Relaxed structures from a DFT study of one Nb atom on free-standing pristine monolayer 1T-PtS2

They can include metastable forms and reference structures, such as a clean host or a free molecule. Learned potentials proposed many of the starting structures, and made any amorphous part.

A slab (NbPt16S32, net moment 3 μB), relaxed in r2SCAN+rVV10:
49
Lattice="14.0943 0 0 -7.0471 12.206 0 0 0 16" pbc="T T F"
S 4.368 8.341 6.449
S -4.161 11.798 6.363
S 4.457 2.494 6.481
S 2.632 5.532 6.471
S 6.205 5.635 6.539
S -0.794 11.712 6.526
S 0.843 2.514 6.554
S 8.026 2.521 6.594
S -0.904 5.612 6.56
S 9.686 5.645 6.598
S 0.87 8.65 6.56
S -2.664 8.662 6.559
S 11.493 2.574 6.716
S 7.849 8.777 6.765
S 2.772 11.703 6.761
S 6.082 11.68 6.978
Pt 2.707 1.532 7.715
Pt 4.418 4.535 7.711
Pt 6.225 1.524 7.784
Pt 0.876 4.578 7.776
Pt 7.941 4.593 7.815
Pt 2.59 7.544 7.794
Pt -0.899 7.646 7.808
Pt -2.593 10.704 7.769
Pt 0.892 10.673 7.842
Pt -2.652 4.65 7.869
Pt 6.112 7.571 7.9
Pt -4.427 7.68 7.854
Pt -6.027 10.796 7.863
Pt 9.748 1.563 7.97
Pt -0.849 1.706 8.015
Pt 4.264 10.387 7.96
S 4.446 0.534 8.992
S 2.663 3.559 8.988
S 6.169 3.563 9.022
S 4.321 6.468 9.034
S 7.937 0.506 9.108
S 9.677 3.659 9.146
S 0.839 6.586 9.053
S 7.934 6.605 9.118
S -2.658 6.678 9.079
S 2.494 9.496 9.129
S -4.325 9.74 9.065
S -0.885 9.666 9.061
S -0.856 3.745 9.156
S 0.985 0.671 9.318
Nb 6.057 11.46 9.443
S 11.533 1.064 9.607
S 5.588 9.166 9.637

A slab (NbPt16S32, net moment 1 μB), relaxed in r2SCAN+rVV10:
49
Lattice="14.0943 0 0 -7.0471 12.206 0 0 0 16" pbc="T T F"
Pt 7.926 10.623 6.408
S 7.926 8.3 6.534
S -4.156 11.852 6.59
S 5.913 11.853 6.59
S 0.879 2.523 6.845
S 4.372 2.532 6.807
S 7.926 2.541 6.753
S 11.479 2.532 6.807
S -0.877 5.586 6.807
S 2.635 5.586 6.807
S 6.15 5.599 6.789
S 9.701 5.599 6.789
S -2.649 8.648 6.793
S 0.879 8.645 6.801
S 4.407 8.648 6.793
S -0.863 11.697 6.778
S 2.62 11.697 6.778
Pt 6.17 1.528 8.02
Pt 9.681 1.528 8.02
Pt 4.403 4.574 8.044
Pt 7.926 4.566 8.013
Pt 11.449 4.574 8.044
Pt -0.88 7.625 8.049
Pt 2.637 7.626 8.049
Pt 6.167 7.604 8.025
Pt 9.685 7.604 8.025
Pt -2.622 10.685 8.038
Pt 0.879 10.68 8.043
Pt 4.379 10.685 8.037
Pt 2.66 1.53 8.081
Pt 13.191 1.53 8.081
Pt 0.879 4.578 8.07
Nb -6.168 10.799 8.744
S 4.439 0.507 9.298
S 7.926 0.52 9.269
S 11.412 0.507 9.298
S -0.891 3.585 9.333
S 2.648 3.585 9.333
S 6.174 3.557 9.274
S 9.677 3.557 9.274
S -2.636 6.613 9.307
S 0.879 6.616 9.3
S 4.394 6.613 9.307
S 7.926 6.595 9.274
S -0.878 9.651 9.304
S 2.636 9.652 9.304
S -4.278 9.588 9.423
S 6.037 9.589 9.423
S 0.879 0.773 9.592

A slab (NbPt16S32, net moment 1 μB), relaxed in r2SCAN+rVV10:
49
Lattice="14.0943 0 0 -7.0471 12.206 0 0 0 16" pbc="T T F"
S 8.054 2.633 5.846
S 9.678 5.458 5.849
S 4.345 2.535 6.02
S 11.447 2.547 5.954
S 0.865 2.561 6.015
S -0.899 5.63 5.979
S 2.603 5.62 5.994
S 6.128 5.617 5.962
S -2.67 8.728 6.033
S 0.841 8.673 6.008
S 4.361 8.671 5.992
S 7.895 8.704 6.007
S 2.602 11.701 5.983
S 6.15 11.705 6.023
S -4.434 11.707 6.082
S -0.975 11.694 6.055
Pt 6.178 1.573 7.161
Pt 9.67 1.551 7.194
Pt 0.848 4.607 7.246
Pt 4.378 4.597 7.227
Pt 7.914 4.591 7.171
Pt 11.422 4.588 7.19
Pt 6.134 7.643 7.224
Pt 9.657 7.629 7.166
Pt -0.919 7.655 7.25
Pt 2.607 7.651 7.246
Pt 4.362 10.697 7.247
Pt 2.604 1.557 7.303
Pt 13.151 1.565 7.25
Pt 0.838 10.706 7.253
Pt 7.879 10.692 7.305
Pt -2.691 10.702 7.367
S 7.901 0.574 8.436
S 6.169 3.576 8.425
S 9.663 3.581 8.435
S -2.712 6.611 8.428
S 7.918 6.612 8.421
S 11.397 0.533 8.493
S -0.927 3.599 8.49
S 2.617 3.613 8.513
S 0.844 6.632 8.493
S 4.381 6.626 8.478
S -0.892 9.669 8.543
S 2.607 9.689 8.492
S 6.104 9.658 8.514
S 0.856 0.524 8.569
S 4.192 0.473 8.745
S -4.483 9.779 8.73
Nb -4.607 11.778 10.154

A slab (NbPt16S32, net moment 3 μB), relaxed in r2SCAN+rVV10:
49
Lattice="14.0943 0 0 -7.0471 12.206 0 0 0 16" pbc="T T F"
S 5.926 11.555 5.648
Nb 0.053 0.032 7.313
S 0.864 2.482 7.591
S -4.467 11.718 7.589
S 4.397 2.541 7.709
S 7.917 2.544 7.732
S 11.43 2.584 7.745
S -0.893 5.615 7.742
S 2.65 5.597 7.693
S 6.16 5.588 7.732
S 9.675 5.588 7.729
S -2.633 8.629 7.742
S 7.951 8.61 7.745
S 0.888 8.653 7.7
S 4.426 8.68 7.73
S -0.877 11.706 7.694
S 2.68 11.704 7.731
Pt 2.625 1.518 8.931
Pt 6.154 1.523 8.965
Pt 9.682 1.534 8.98
Pt 13.151 1.593 9.001
Pt -2.648 4.603 9.002
Pt 0.868 4.61 8.974
Pt 4.394 4.572 8.965
Pt 7.919 4.575 8.984
Pt -4.387 7.615 9.002
Pt -0.866 7.64 8.989
Pt 2.654 7.64 8.951
Pt 6.168 7.622 8.979
Pt 7.955 10.596 9.002
Pt -2.624 10.656 8.975
Pt 0.894 10.688 8.951
Pt 4.45 10.709 8.974
S 0.837 0.485 10.185
S 4.367 0.509 10.19
S 7.92 0.506 10.21
S 11.474 0.521 10.189
S 2.622 3.531 10.19
S 6.149 3.553 10.225
S 9.683 3.569 10.237
S 0.899 6.604 10.201
S 4.396 6.611 10.209
S 7.93 6.605 10.237
S 2.573 9.625 10.241
S -0.881 9.686 10.201
S 6.186 9.681 10.188
S -2.623 6.625 10.255
S -0.872 3.769 10.351
S -4.221 9.569 10.352

A slab (NbPt16S32, net moment 3 μB), relaxed in r2SCAN+rVV10:
49
Lattice="14.0943 0 0 -7.0471 12.206 0 0 0 16" pbc="T T F"
Pt -5.592 10.344 6.311
S -4.044 11.969 6.549
S 7.861 8.199 6.569
S -2.654 8.656 6.841
S 7.94 2.539 6.877
S 0.851 2.575 6.912
S 4.392 2.579 6.89
S 11.447 2.551 6.928
S 9.699 5.547 6.87
S -0.891 5.601 6.915
S 2.628 5.616 6.933
S 6.13 5.604 6.903
S 0.886 8.658 6.92
S -0.83 11.71 6.872
S 6.109 11.745 6.906
S 4.381 8.674 6.957
S 2.681 11.687 6.954
Pt 6.171 1.542 8.118
Pt 2.648 1.556 8.105
Pt 7.917 4.571 8.122
Pt -0.9 7.647 8.138
Pt 6.143 7.604 8.146
Pt 9.667 7.612 8.069
Pt -2.633 10.716 8.064
Pt 9.684 1.534 8.166
Pt -0.892 1.569 8.201
Pt 0.864 4.597 8.174
Pt 4.386 4.585 8.172
Pt 11.44 4.589 8.163
Pt 2.626 7.642 8.193
Pt 0.88 10.692 8.165
Pt 4.396 10.692 8.25
Nb 7.619 10.73 8.606
S 4.401 0.514 9.339
S -4.399 9.673 9.329
S 7.907 0.527 9.398
S -0.893 3.606 9.44
S 2.621 3.557 9.422
S 6.161 3.561 9.39
S 9.664 3.574 9.392
S 0.851 6.632 9.423
S 4.387 6.61 9.443
S 7.936 6.603 9.36
S -2.673 6.658 9.378
S -0.924 9.677 9.378
S 11.433 0.548 9.467
S 0.899 0.665 9.537
S 2.602 9.666 9.463
S 5.963 9.481 9.689

A slab (NbPt16S32, net moment 3 μB), relaxed in r2SCAN+rVV10:
49
Lattice="14.0943 0 0 -7.0471 12.206 0 0 0 16" pbc="T T F"
S 1.067 2.636 5.658
S 4.417 8.438 5.658
S 4.408 2.521 5.807
S 11.475 2.527 5.817
S 7.859 2.583 5.765
S -0.875 5.602 5.771
S 2.665 5.581 5.754
S 6.187 5.603 5.807
S 9.685 5.596 5.798
S 0.877 8.637 5.771
S -2.656 8.654 5.783
S 7.912 8.674 5.817
S -4.437 11.698 5.817
S -0.885 11.701 5.798
S 2.669 11.685 5.817
S 6.126 11.721 5.82
Pt 9.738 1.498 7.029
Pt -0.852 1.609 7.005
Pt 2.665 1.55 7.034
Pt -2.638 4.585 7.028
Pt 0.902 4.591 7.007
Pt 4.423 4.567 7.019
Pt -0.886 7.632 7.025
Pt 2.641 7.604 7.007
Pt 6.157 7.597 7.034
Pt 9.683 7.635 7.043
Pt 4.347 10.614 7.006
Pt -2.651 10.683 7.043
Pt 0.877 10.673 7.028
Pt 6.183 1.519 7.057
Pt 7.942 4.567 7.057
Pt 7.915 10.688 7.075
S 4.412 0.5 8.315
S 7.97 0.504 8.275
S 9.715 3.526 8.275
S -0.856 3.595 8.263
S 2.656 3.578 8.267
S 6.177 3.554 8.307
S -2.645 6.618 8.277
S 0.869 6.618 8.28
S 4.396 6.591 8.267
S 7.939 6.609 8.315
S 2.625 9.624 8.263
S -4.409 9.666 8.299
S -0.888 9.662 8.277
S 0.821 0.489 8.415
S 6.153 9.725 8.415
Nb 5.337 12.176 8.694
S 11.192 0.659 10.342

A slab (NbPt16S32, net moment 3 μB), relaxed in r2SCAN+rVV10:
49
Lattice="14.0943 0 0 -7.0471 12.206 0 0 0 16" pbc="T T F"
Pt -5.58 10.336 6.324
S 7.837 8.206 6.555
S -4.075 11.989 6.557
S 6.034 11.771 6.825
S 7.92 2.543 6.9
S 4.415 2.617 6.888
S 6.104 5.538 6.886
S -0.92 5.609 6.938
S 9.685 5.575 6.912
S -2.696 8.673 6.865
S 0.846 8.667 6.938
S -0.87 11.705 6.913
S 11.471 2.531 6.985
S 0.824 2.565 6.951
S 2.597 5.617 6.958
S 4.353 8.679 6.95
S 2.66 11.681 6.985
Pt 6.145 1.547 8.144
Pt 2.629 1.57 8.13
Pt 7.895 4.578 8.143
Pt 6.117 7.611 8.128
Pt 9.617 7.632 8.083
Pt -2.685 10.735 8.084
Pt 9.672 1.532 8.197
Pt 13.187 1.532 8.246
Pt 0.838 4.601 8.2
Pt 4.364 4.596 8.196
Pt 11.418 4.591 8.191
Pt 2.598 7.649 8.2
Pt -0.938 7.658 8.158
Pt 0.85 10.697 8.191
Pt 4.384 10.694 8.246
Nb 7.464 10.947 8.545
S -4.521 9.726 9.317
S 4.376 0.535 9.358
S 7.888 0.536 9.422
S 2.606 3.578 9.446
S 6.142 3.57 9.407
S 9.643 3.575 9.422
S 0.823 6.641 9.439
S 4.368 6.629 9.446
S 7.887 6.617 9.356
S -2.707 6.665 9.403
S -0.963 9.686 9.403
S 11.424 0.521 9.512
S -0.913 3.59 9.469
S 2.599 9.67 9.469
S 0.899 0.702 9.676
S 6.008 9.546 9.674

A slab (NbPt16S32, net moment 3 μB), relaxed in r2SCAN+rVV10:
49
Lattice="14.0943 0 0 -7.0471 12.206 0 0 0 16" pbc="T T F"
S 11.262 2.615 5.652
S 9.663 5.56 5.748
S 7.913 8.417 5.651
S 0.854 2.506 5.814
S 7.921 2.5 5.801
S 4.468 2.561 5.761
S -0.891 5.581 5.766
S 2.643 5.576 5.793
S 6.141 5.582 5.8
S -2.644 8.617 5.766
S 0.89 8.633 5.778
S 4.417 8.655 5.812
S -4.436 11.666 5.816
S -0.882 11.68 5.793
S 2.672 11.677 5.812
S 6.202 11.7 5.817
Pt 2.59 1.478 7.027
Pt 9.663 1.529 7.028
Pt -0.913 1.589 7.001
Pt 7.905 4.546 7.013
Pt 0.872 4.564 7.024
Pt 11.427 4.57 7.002
Pt -0.88 7.611 7.019
Pt 2.645 7.614 7.037
Pt 6.172 7.577 7.027
Pt 9.687 7.583 7.001
Pt -6.113 10.591 7.001
Pt -2.643 10.652 7.024
Pt 0.885 10.663 7.038
Pt 6.146 1.498 7.052
Pt 4.386 4.546 7.051
Pt 4.413 10.667 7.071
S 4.359 0.483 8.272
S 7.917 0.479 8.309
S 2.614 3.507 8.272
S 6.152 3.534 8.302
S -0.91 3.575 8.258
S 9.672 3.557 8.261
S -2.635 6.598 8.274
S 0.88 6.598 8.271
S 4.39 6.59 8.308
S 7.932 6.571 8.26
S -4.391 9.602 8.258
S -0.878 9.642 8.271
S 2.642 9.645 8.294
S 11.507 0.469 8.411
S 6.174 9.704 8.413
Nb 6.989 12.152 8.69
S 1.132 0.617 10.349
